Simulation summary

According to DD-r2SCAN, an In dopant on a Hf site adjacent to a Lu dopant on a Hf site in monoclinic hafnia (total magnetic moment 1 μB for q = -1 and 0 μB for q = -2, metastable configuration at q = -2) (remark: one charge is never the lowest (negative U); the pair isn't bound at some charges; the host also self-traps holes; from an extrapolated curve; such barriers missed their lab check, and real ones can be far lower) has a classical thermal barrier for hole capture from the 1D configuration-coordinate model, starting charge state -2 of 0.02 eV and a nonradiative hole capture barrier in the Marcus approximation, charge state -2 before capture of 0.01 eV.
According to HSE06, a Rh dopant on a Ti site in rutile (titania) (total spin moment of 3 μB in the +2 charge state and 2 μB in the +1 charge state) (remark: depends on the cell's size; from an extrapolated curve; such barriers missed their lab check, and real ones can be far lower) has a classical e⁻ capture barrier (CCD curve crossing, q_initial = +2) of 2.19 eV and a Marcus barrier for conduction-band electron capture by the +2 charge state of 1.19 eV.
According to HSE06, a Mg dopant on a Si site adjacent to a Si antisite on the N site in β-silicon nitride (on N bonded to 3 Si at 1.74 Å on average, magnetization 1 μB per cell at charge -2 and 0 μB per cell at charge -3) (remark: the pair isn't bound at some charges; such barriers missed their lab check, and real ones can be far lower) has a classical e⁻ capture barrier (CCD curve crossing, q_initial = -2) of 0.05 eV, a Marcus barrier for conduction-band electron capture by the -2 charge state of 0.03 eV and a nonradiative hole capture barrier in the Marcus approximation, charge state -3 before capture of 2.20 eV.
At the HSE06 level, a Ga dopant on an In site adjacent to a missing In atom in c-indium(III) oxide (at In sites with 6 O neighbors (average 2.19 Å) and 6 O neighbors (average 2.19 Å), spin moment 0 μB in the -1 charge state and 1 μB in the -2 charge state, with the -1 charge state in a metastable structure) (remark: a lower electronic state was found; one charge is never the lowest (negative U); one vibration describes it poorly; such barriers missed their lab check, and real ones can be far lower) shows a classical e⁻ capture barrier (CCD curve crossing, q_initial = -1) of 0.98 eV.
According to HSE06, a P dopant on a N site adjacent to a missing Ga atom in gallium(III) nitride (total spin moment of 0 μB in the -1 charge state and 1 μB in the -2 charge state) (remark: the same atoms are lower as another defect; a lower electronic state was found; such barriers missed their lab check, and real ones can be far lower) has a classical e⁻ capture barrier (CCD curve crossing, q_initial = -1) of 0.05 eV and a Marcus barrier for conduction-band electron capture by the -1 charge state of 0.01 eV.
According to DD-r2SCAN, a vanadium dopant on an Al site in aluminum nitride (total spin moment of 2 μB in the 0 charge state and 3 μB in the -1 charge state) (remark: such barriers missed their lab check, and real ones can be far lower) has a classical e⁻ capture barrier (CCD curve crossing, q_initial = 0) of 0.18 eV and a Marcus barrier for conduction-band electron capture by the 0 charge state of 0.15 eV.
At the DD-r2SCAN level, a Bi dopant on a Zn site in zinc(II) oxide (total spin moment of 1 μB in the +2 charge state and 0 μB in the +1 charge state) (remark: from an extrapolated curve; such barriers missed their lab check, and real ones can be far lower) shows a classical e⁻ capture barrier (CCD curve crossing, q_initial = +2) of 1.17 eV.
According to HSE06, a Pt dopant on a Si site in 3C-silicon carbide (total spin moment of 1 μB in the +1 charge state and 2 μB in the 0 charge state) (remark: the spin is unsure; from an extrapolated curve; such barriers missed their lab check, and real ones can be far lower) has a classical e⁻ capture barrier (CCD curve crossing, q_initial = +1) of 0.39 eV and a classical thermal barrier for hole capture from the 1D configuration-coordinate model, starting charge state 0 of 0.87 eV.
At the DD-r2SCAN level, an Au substitutional adjacent to a Bi substitutional in silicon (total magnetic moment 3 μB for q = +1 and 2 μB for q = 0, metastable configuration at q = 0) (remark: the spin is unsure; from an extrapolated curve; such barriers missed their lab check, and real ones can be far lower) shows a classical e⁻ capture barrier (CCD curve crossing, q_initial = +1) of 2.12 eV.
At the DD-r2SCAN level, a Te dopant on an O site in sapphire (aluminum oxide) (total magnetic moment 1 μB for q = +3 and 0 μB for q = +2, metastable configuration at q = +3) (remark: one charge is never the lowest (negative U); such barriers missed their lab check, and real ones can be far lower) shows a classical thermal barrier for hole capture from the 1D configuration-coordinate model, starting charge state +2 of 0.79 eV and a nonradiative hole capture barrier in the Marcus approximation, charge state +2 before capture of 0.48 eV.
At the HSE06 level, a C dopant on an O site in ordered Hf0.5Zr0.5O2 in Pc (O position, neighbour shell 1 Hf + 2 Zr averaging 2.11 Å, spin moment 1 μB at q = +1, 0 μB at q = 0, metastable at q = +1) (remark: one charge is never the lowest (negative U); such barriers missed their lab check, and real ones can be far lower) shows a classical e⁻ capture barrier (CCD curve crossing, q_initial = +1) of 0.73 eV and a Marcus barrier for conduction-band electron capture by the +1 charge state of 0.53 eV.
According to HSE06, a C dopant on an O site in baddeleyite (zirconium dioxide) (O site with Zr coordination number 3 and average bond distance 2.09 Å, supercell moment 2 μB for charge +2, 1 μB for charge +1, metastable atomic arrangement for charge +2) (remark: one charge is never the lowest (negative U); the host also self-traps holes; such barriers missed their lab check, and real ones can be far lower) has a classical thermal barrier for hole capture from the 1D configuration-coordinate model, starting charge state +1 of 0.77 eV and a nonradiative hole capture barrier in the Marcus approximation, charge state +1 before capture of 0.79 eV.
At the r²SCAN level, a Sn dopant on a Ga site adjacent to a W dopant on an In site in monoclinic IGZO in P2/m (cation-ordered structure, In site coordinated by 6 O, average distance 2.19 Å, total magnetic moment 1 μB for q = +3 and 2 μB for q = +2) (remark: the same atoms are lower as another defect; the pair isn't bound at some charges; such barriers missed their lab check, and real ones can be far lower) shows a classical thermal barrier for hole capture from the 1D configuration-coordinate model, starting charge state +2 of 0.14 eV.
At the HSE06 level, Zr on Si's site next to a vacancy of Si in α-quartz SiO2 in P3221 (net spin 1 μB at charge -1 and 0 μB at charge -2) (remark: the same atoms are lower as another defect; it has rearranged away from the named sites; such barriers missed their lab check, and real ones can be far lower) shows a classical e⁻ capture barrier (CCD curve crossing, q_initial = -1) of 0.42 eV, a Marcus barrier for conduction-band electron capture by the -1 charge state of 0.46 eV and a nonradiative hole capture barrier in the Marcus approximation, charge state -2 before capture of 1.04 eV.
At the r²SCAN level, a Mg dopant on a Ga site adjacent to a missing Ga atom in β-gallium(III) oxide in C2/m (at Ga sites with 4 O neighbors (average 1.84 Å) and 6 O neighbors (average 2.00 Å), spin moment 2 μB in the -2 charge state and 1 μB in the -3 charge state, with the -2 charge state in a metastable structure) (remark: the pair isn't bound at some charges; an unsure charge correction; the host also self-traps holes; its two charges lie on unlike sites; from an extrapolated curve; such barriers missed their lab check, and real ones can be far lower) shows a classical thermal barrier for hole capture from the 1D configuration-coordinate model, starting charge state -3 of 0.18 eV.
According to DD-r2SCAN, a P substitutional adjacent to a monovacancy in germanium (total spin moment of 1 μB in the -2 charge state and 0 μB in the -3 charge state) (remark: less sure for a partly filled level; from an extrapolated curve; such barriers missed their lab check, and real ones can be far lower) has a classical thermal barrier for hole capture from the 1D configuration-coordinate model, starting charge state -3 of 1.91 eV.